| Crystal | Space group | System | Theory | Distance from the Ag atom to its nearest neighbour, Zn (charge +1) [Å] |
|---|---|---|---|---|
| MgZn7Se8 | F-43m | interstitial Ag, an ordered alloy | DD-RSH-CAM | 2.66 |